Simulation summary

Crystal, Symmetry, System, Functional, Remark, Net spin moment of the cell [μB], Largest spin moment on one atom [μB]
InAl3P2As2, Amm2, "neutral Al vacancy (site 1 of 2), 32-atom cell", LDA, doubtful, 0.140, 0.030
α-MoO3, Pnma, "substitutional palladium on the molybdenum site, with 25% palladium", r²SCAN, -, 2.056, 0.866
trirutile MgBi2O6, -, "substitutional lithium on the bismuth site, substituted fraction x = 1/8", PBEsol+U, -, 3.988, 0.558
KTaN2, I-42d, "substitutional carbon on the nitrogen site, substituted fraction x = 1/16", r²SCAN, -, 1, 0.429
NaBH3, P-1, "neutral native boron interstitial, 60-atom simulation cell", GGA-PBEsol, -, 1, 0.070
A-type Y2O3, P-3m1, "Nb substituting for Y, 1 in 18", LDA, -, 2, 1.408
In6GaPAs6, R3m, "neutral antisite gallium on the arsenic sublattice (site 1 of 6), 42-atom simulation cell", LDA, doubtful, 0.242, 0.069
CaZn3F8, Cm, "neutral Zn vacancy (site 1 of 3), 36-atom cell", GGA-PBEsol, "doubtful: the moment doesn't fit the electron count, so bands are partly filled on this k-mesh", 1.156, 0.116
powellite (CaMoO4), -, "substitutional lutetium on the molybdenum site, with 25% lutetium", WC, -, 3, 0.715
BeZn4Te5, R3m, "substitutional gallium on the zinc site (site 3 of 4), substituted fraction x = 1/16", r²SCAN, "doubtful: the moment doesn't fit the electron count, so bands are partly filled on this k-mesh", 0.556, 0.138
KSn2I5, Fmmm, "substitutional aluminum on the tin site, substituted fraction x = 1/8", mTASK, -, 1, 0.286
Rb2AsP2, Fmmm, "substitutional tin on the arsenic site, substituted fraction x = 1/6", GGA-PBEsol, doubtful, 0.318, 0.034